DFT results

[RPBE + harmonic transition-state theory on rescaled r2SCAN geometries and vibrations] RhSi (space group Pnma), Ar migration by the interstitial mechanism, at rest Ar takes a site of Si and pushes that atom out, in the slowest direction, along [100] (remark: not checked against measurements; the small cell strains the interstitial, raising its energy; the small cell strains the saddle, raising its energy; one saddle of the network is mostly a move of host atoms, with an assumed prefactor; a lower path may have been missed; most of the impurity would be trapped at vacancies, so a measured diffusivity would be lower): log10 of the diffusivity in m²/s (100 °C) = -27.1, log10 of the diffusivity in m²/s (400 °C) = -17.7, log10 of the diffusivity in m²/s (800 °C) = -13.4, activation energy of diffusion (Arrhenius slope at 400 °C) = 1.55 eV, log10 of the diffusion prefactor D0 in m²/s (400 °C) = -6.1